First-principles data

r2SCAN molecular dynamics run on bare Al(100), one impact of a neutral 25 eV Ar atom, incident along the normal, on a line that passes 1.06 Å from Al at the top and 1.96 Å from Al at the top, slab at 0 K, depths below the host's highest atom, negative above it (remark: one trajectory, not a mean) finished: kinetic energy of the slab (at 326.5 fs) = 3.73 eV